Simulation summary

crystal	case	functional	d<sub>av</sub>(Ni–N_amine) [Å]	⟨r(Ni–OH2)⟩ [Å]	number of H-bonds donated by the solute to the outer waters	number of HOH···solute hydrogen bonds from the outer waters
aqueous [Ni(N2H4)(H2O)5]²⁺	octahedral, triplet, ligand bound by 1 amine N; ligand, in any protonation state: hydrazine	B3LYP-D4/C-PCM with 12 explicit outer waters	2.113	2.116	10	5